Calculated properties

HSE06 + one-dimensional multiphonon theory predicts that $\mathrm{Co_{Ti}}$ in antiferrodistortive strontium titanate (net magnetization 3 μB (q = 0), 4 μB (q = -1), metastable geometry for q = 0) (remark: depends on the cell's size; may include a distortion of the host itself; such values missed their lab check badly, and real capture can be far faster) has an electron trapping cross-section at room temperature, direct multiphonon mechanism, trap charge 0 before capture of 7.7e-21 cm², an electron trapping cross-section at 150 K, direct multiphonon mechanism, trap charge 0 before capture of 2.6e-21 cm², an electron trapping cross-section at 450 K, direct multiphonon mechanism, trap charge 0 before capture of 2.8e-20 cm², a nonradiative electron capture coefficient at room temperature, direct multiphonon emission, for a center initially in charge state 0 of 8.9e-14 cm³/s and an E$_{σ}$ for electron capture near 300 K, initial charge state q = 0 of 0.07 eV. r²SCAN + transition-state theory with r²SCAN vibrations gives tungsten disilicide (WSi$_{2}$) (I4/mmm) (at stoichiometry) (remark: this method missed its lab check on diffusion in compounds; may not be converged with the cell's size; a lower path may exist) an Arrhenius activation energy of the basal-plane mass-transport diffusion coefficient of Si (not the tracer coefficient) at 300 °C of 2.68 eV, a log10 D of Si (D in cm²/s, net transport, not tracer) at 100 °C, perpendicular to the c axis of -37.4, a log10 D of Si (D in cm²/s, net transport, not tracer) at 300 °C, perpendicular to the c axis of -24.7, a log10 D of Si (D in cm²/s, net transport, not tracer) at 400 °C, perpendicular to the c axis of -21.2, a pre-exponential factor of the net-transport (non-tracer) diffusion coefficient of Si in the basal plane of 0.08 cm²/s and an activation volume for net-transport (non-tracer) diffusion of Si in the basal plane of 0.90 atomic volumes. HSE06 gives a near-interface V_P-H defect in an Al$_{2}$O$_{3}$/In-terminated InP(001) stack (2.0 Å below interface 1 on the InP side, top Al$_{2}$O$_{3}$/cation-terminated InP(001) interface) (remark: one site in one model) a net spin moment, q = -2 of 0.00 μ_B, a shortest bond length of the H atom, to In, charge state -2 of 1.789 Å and an IAO charge of the H atom, charge state -2 of -0.14 e. PBEsol ΔSCF on r²SCAN+rVV10 geometries gives an N atom (in N2, which has no bond to the surface; bonded to N; one of 2 alike) of reacted N2O (split into N2 (with no bond to the surface) and O (on Si)) on hydrogen-passivated Si(110) surface with one H per outermost Si atom (at a coverage of 0.80/nm²) (remark: other products may be lower; less sure, as electrons probably drifted into a level that the hole pulls down; a charge-transfer final state, so the main line may lie higher) a N 1s BE (vs. E$_{vac}$ of the adsorbate-free surface, one-point calibration to experiment) of 405.92 eV. r²SCAN+rVV10 predicts that W on Se's site in free-standing monolayer 2H-MoSe2 (remark: a lower bound, as the guest's own compounds aren't counted; not checked against measurements) has a neutral defect formation energy (Mo-rich, W from bcc W) of 5.16 eV and a neutral defect formation energy (Se-rich, W from bcc W) of 6.18 eV. r²SCAN on HSE06 geometries gives the ($\mathrm{La_{Hf}}$–$\mathrm{Cu_{i}}$) defect complex in monoclinic hafnium oxide (P2$_{1}$/c) (charge +1, spin 1/2, about C1 symmetry, nucleus: La with 7 O at 2.23 to 2.46 Å, part of the defect, 3.07 Å from the atom with the most spin) (remark: hardly checked against measurements for such a metal; the isotropic part lacks core polarization) an isotropic part of the ¹³⁹La hyperfine tensor of -5.45 MHz and a ¹³⁹La dipolar hyperfine term A$_{dip}$ (A∥ = A$_{iso}$ + 2A_dip) of 0.76 MHz. HISS predicts that C replacing O, plus added H, near the interface of an amorphous HfO$_{2}$ layer on amorphous In$_{3}$GaZn$_{2}$O$_{8}$ (a-In$_{3}$GaZn$_{2}$O$_{8}$ side of interface 2, d = 6.4 Å) (remark: one site in one model; a metastable level in HSE06; the passivant doesn't stay bonded at the defect; includes a wider rearrangement of the stack; the same calculation in HSE06 missed its lab check) has an E$_{t}$ − E$_{v}$ (+6/+5), a-In$_{3}$GaZn$_{2}$O$_{8}$ of 1.51 eV. rev-vdW-DF2 predicts that the reaction Ru(acac)2(CO)2* + O* → Ru(acac)(CO)2* + CH3C(O)2CHC(CH3)O* on Ru(0001) precovered with 7.5 O per nm² (1.59 nm² cell, acac: acetylacetonate) (remark: the barrier may be too low, as DFT didn't follow the whole path; DFT didn't follow the whole path) has a breaking Ru-O bond distance at the TS of 2.14 Å, a r(C···O) of the newly forming bond in the transition structure of 1.78 Å, a ν‡ (magnitude of the imaginary frequency, fixed slab) of 379 cm^-1, a q$_{Bader}$(ads) at the TS of -1.29 e and an E$_{ZPE}$(TS) − E$_{ZPE}$(IS) of -0.02 eV. LAK on r²SCAN geometries gives an In atom (bonded to 5 O; 2.89 Å from the defect) at an O vacancy (charge 0; the missing O was bonded to 2 In and 1 Ga; nearest metals Ga at 1.6 Å, In at 1.7 Å, In at 2.7 Å, In at 2.9 Å and Ga at 3.4 Å) in amorphous In-Ga oxide (In:Ga = 1:2) (remark: such values missed their lab check, which had only other elements; a learned potential made the glass) a ¹¹⁵In quadrupolar coupling constant C_Q of 191 MHz. rev-vdW-DF2//r²SCAN+rVV10 predicts that S-adsorbed Rh(111) (θ = 1.3 S/nm², initially adsorbate-free surface) (A = 0.75 nm² per surface cell) (remark: r2SCAN+rVV10 missed its lab check on level shifts; r2SCAN+rVV10's magnetism here may be an artefact) has an E$_{vac}$ − E$_{F}$ of 5.42 eV and a Φ(modified) − Φ(unmodified) of -0.03 eV. HSE06 predicts that oxygen vacancy near the a-La$_{2}$O$_{3}$/a-HfO$_{2}$ interface (1.3 Å from interface 1 in a-HfO$_{2}$, coordinated by 3 Hf and 1 La) (remark: one site in one model; the glass itself may hold the carrier; the defect moves or rebonds away from this site; a lower structure may be missing; this method missed its lab check) has an E$_{t}$ − E$_{v}$ (+2/0), a-La$_{2}$O$_{3}$ of 3.90 eV, a (+2/0) charge transition level below the CBM of amorphous La$_{2}$O$_{3}$ of 0.83 eV, an E$_{t}$ − E$_{v}$ (+2/0), a-HfO$_{2}$ of 4.58 eV and a (+2/0) charge transition level below the CBM of amorphous HfO$_{2}$ of 0.98 eV. B3LYP-D4/C-PCM gives the initial intermediate in aqueous-phase Si–Ge bond breaking by OH⁻ in the SiH$_{2}$(GeH$_{3}$)–GeH$_{3}$ cluster model of SiGe (no further explicit waters, etchant at 1 mol/L, associative path; at this point: adduct) a distance between the central Si and the leaving Ge of 2.598 Å, a Si–O distance to the incoming group of 1.723 Å and a ∠(new ligand–central atom–leaving group) of 84 deg.